First-principles data

LC-ωPBE-D3(BJ)/SMD//B3LYP-D4 run on reaction of H2O2 with Zr(OH)F2–OZr(OH)3 (model compound for ZrO2) in water that cleaves the Zr–O linkage but not the reagent's O–O bond, with 3 extra explicit water molecules and 1 M etchant, route where the new group first attaches to the metal (remark: this method missed its lab check; includes the metal's uptake of water; the metal may hold too few waters; forms with a further bridge, which can be much lower, were left out) finished: Gibbs energy of the reactant complex relative to the separated reactants (25 °C) = -76.6 kJ/mol, Gibbs energy of the first transition state relative to the separated reactants (Zr-O forms, 25 °C) = -55.9 kJ/mol, Gibbs energy of the first intermediate relative to the separated reactants (with the bond whole and a new group other than water on the metal, 25 °C) = -84.0 kJ/mol, Gibbs energy of the second intermediate relative to the separated reactants (with the bond whole and a new group other than water on the metal, 25 °C) = -101.2 kJ/mol, Gibbs energy of the third transition state relative to the separated reactants (2 H transfers, 25 °C) = -52.4 kJ/mol, Gibbs energy of the third intermediate relative to the separated reactants (with the bond whole and a new group other than water on the metal, 25 °C) = -118.9 kJ/mol
ωB97M-V/C-PCM//B3LYP-D4 run on aqueous-phase scission of the aluminum–phosphorus bond in Al(OH)2(H2O)-PH2 (a molecular model for AlP) by the OH⁻ ion, 3 extra explicit H2O, [etchant] = 1 M, hydrolysis pathway (remark: this method missed its lab check; includes the metal's uptake of water; the metal may hold too few waters) finished: Gibbs energy of the reactant complex relative to the separated reactants (25 °C) = -88.3 kJ/mol, Gibbs energy of the first transition state relative to the separated reactants (Al-P breaks, 25 °C) = -52.1 kJ/mol, Gibbs energy of the intermediate relative to the separated reactants (with the bond broken and no new group other than water on the metal, 25 °C) = -78.8 kJ/mol, Gibbs energy of the product complex relative to the separated reactants (25 °C) = -156.6 kJ/mol
ωB97M-V/C-PCM//B3LYP-D4 run on aqueous silicon–hydrogen bond oxidation in the Si(SiH3)3–H cluster model of Si with H2O2 as the oxidizer, 1 further explicit water, etchant at 1 mol/L, multistep oxidation (remark: this method missed its lab check) finished: Gibbs energy of the reactant complex relative to the separated reactants (25 °C) = 35.0 kJ/mol, Gibbs energy of the first transition state relative to the separated reactants (Si-O forms, 25 °C) = 153.4 kJ/mol, Gibbs energy of the intermediate relative to the separated reactants (adduct, 25 °C) = 149.1 kJ/mol, Gibbs energy of the second transition state relative to the separated reactants (H-O forms, Si-H breaks and O-O breaks, 25 °C) = 164.5 kJ/mol, Gibbs energy of the product complex relative to the separated reactants (25 °C) = -374.1 kJ/mol
r2SCAN-D4/SMD//B3LYP-D4 run on the aqueous cleavage of the Si-N bond of Si(CH3)(OH)2-NHSiH3 (a cluster model of SiCN) by H3PO4 with H3O⁺, 3 further explicit waters, etchant at 1 mol/L, its parts already together, associative path (remark: this method missed its lab check) finished: Gibbs energy of the reactant complex relative to the separated reactants (25 °C) = 2.5 kJ/mol, Gibbs energy of the first transition state relative to the separated reactants (Si-O forms, 25 °C) = 38.6 kJ/mol, Gibbs energy of the intermediate relative to the separated reactants (adduct, 25 °C) = 8.9 kJ/mol, Gibbs energy of the product complex relative to the separated reactants (25 °C) = -53.3 kJ/mol
LC-ωPBE-D3(BJ)/SMD//B3LYP-D4 run on Sn–O bond scission in Sn(OH)F2-OSn(OH)3, a molecular model of SnO2, via acidic hydrolysis with H3O⁺ in water, 3 extra explicit H2O, [etchant] = 1 M, hydrolysis pathway (remark: this method missed its lab check; includes the metal's uptake of water; the metal may hold too few waters; forms with a further bridge, which can be much lower, were left out) finished: Gibbs energy of the reactant complex relative to the separated reactants (25 °C) = -131.4 kJ/mol, Gibbs energy of the transition state relative to the separated reactants (Sn-O breaks, 25 °C) = -69.2 kJ/mol, Gibbs energy of the product complex relative to the separated reactants (25 °C) = -96.7 kJ/mol
r2SCAN-D4/SMD//B3LYP-D4 run on cleavage of the Ga–Sb bond by HBr in water for the Ga(OH)2(H2O)-SbH2 cluster model of GaSb, route starting with metal binding of the new group, in 1 M pre-associated etchant with 3 extra explicit solvent waters (remark: this method missed its lab check; includes the metal's uptake of water; the metal may hold too few waters) finished: Gibbs energy of the reactant complex relative to the separated reactants (25 °C) = -31.9 kJ/mol, Gibbs energy of the first transition state relative to the separated reactants (Ga-Br forms, 25 °C) = -8.5 kJ/mol, Gibbs energy of the first intermediate relative to the separated reactants (with the bond whole and a new group other than water on the metal, 25 °C) = -49.4 kJ/mol, Gibbs energy of the second transition state relative to the separated reactants (H transfer, 25 °C) = 47.1 kJ/mol, Gibbs energy of the second intermediate relative to the separated reactants (with the bond whole and a new group other than water on the metal, 25 °C) = 24.5 kJ/mol, Gibbs energy of the third transition state relative to the separated reactants (Ga-Sb breaks, 25 °C) = 29.0 kJ/mol
PBE0-D3(BJ)/SMD//B3LYP-D4 run on aqueous cleavage of the Si-O bond of Si(C6H5)(OH)2-OSiH3 (a cluster model of a low-k film or a silane's monolayer) by HF, 1 M etchant, 3 more waters treated explicitly, associative channel (remark: this method missed its lab check) finished: Gibbs energy of the reactant complex relative to the separated reactants (25 °C) = 5.9 kJ/mol, Gibbs energy of the first transition state relative to the separated reactants (Si-F forms, 25 °C) = 54.5 kJ/mol, Gibbs energy of the first intermediate relative to the separated reactants (adduct, 25 °C) = 46.4 kJ/mol, Gibbs energy of the second intermediate relative to the separated reactants (adduct, 25 °C) = 42.0 kJ/mol, Gibbs energy of the third transition state relative to the separated reactants (Si-O breaks, 25 °C) = 46.3 kJ/mol, Gibbs energy of the product complex relative to the separated reactants (25 °C) = 6.1 kJ/mol
r2SCAN-D4/SMD//B3LYP-D4 run on aqueous cleavage of the Si-O bond of Si(OH)3-OSO2OH (a cluster model of SiO2 in sulfuric acid) by H3PO4 with H3O⁺, with 3 extra water molecules treated explicitly, 1 mol L⁻¹ preassembled etchant, via an associative pathway (remark: this method missed its lab check) finished: Gibbs energy of the reactant complex relative to the separated reactants (25 °C) = -18.5 kJ/mol, Gibbs energy of the first transition state relative to the separated reactants (Si-O forms and H transfer, 25 °C) = 25.9 kJ/mol, Gibbs energy of the first intermediate relative to the separated reactants (adduct, 25 °C) = 15.3 kJ/mol, Gibbs energy of the second transition state relative to the separated reactants (H transfer, 25 °C) = 10.1 kJ/mol, Gibbs energy of the second intermediate relative to the separated reactants (adduct, 25 °C) = 6.4 kJ/mol, Gibbs energy of the third transition state relative to the separated reactants (Si-O breaks, 25 °C) = 9.6 kJ/mol